First-principles data

With DFT (r2SCAN), we obtain for Pd8AuGa2 (C2/m) a plasma energy ħω_p of 4.54 eV, an rms band velocity at the Fermi level of 5.12 ×10⁵ m/s, a figure of merit ρ0λ of 14.0 ×10⁻¹⁶ Ω m², a minimum plasma frequency of 4.06 eV, a ħω_p (max) of 4.92 eV and a resistivity × MFP along the best axis of 12.8 ×10⁻¹⁶ Ω m².
Calculations on intermetallic In5Bi (Cmmm) with DFT (r2SCAN) yield a ρ × λ (worst axis) of 11.9 ×10⁻¹⁶ Ω m².
Calculations on the 119Sn Mössbauer spectrum of intermetallic La2In3Sn3 (Pmmm) with DFT (r2SCAN) yield a site-averaged isomer shift δIS (CaSnO3 or SnO2 reference) of 2.41 mm/s.
With DFT (r2SCAN), we obtain for Li2NbO2N (C2/c) a computed bandgap energy of 1.59 eV.
Calculations on La2Pt6CuB (R-3m) with DFT (r2SCAN) yield a Fermi-level density of states of 0.32 per eV per atom.
Calculations on intermetallic Ni4Pt5 (I4/mmm) with DFT (r2SCAN) yield a CIELAB lightness L* of 87, a CIELAB red-green coordinate a* of 1, a CIE b* of 4 and a CIELAB chroma C* of 4.
With DFT (r2SCAN), we obtain for TbAgAs2 (terbium silver arsenide) (Pnma) (remark: 4f levels left out) a computed bandgap energy of 0.00 eV.
With r²SCAN+rVV10, we obtain for C5HF4N (Pnma) a splitting of the top two valence bands of 0.00 eV.